Calculated properties

compound; symmetry; functional; splitting of the top two valence bands [eV]
monoclinic Cs3PaSn2S6; C2/m; r2SCAN+rVV10; 0.65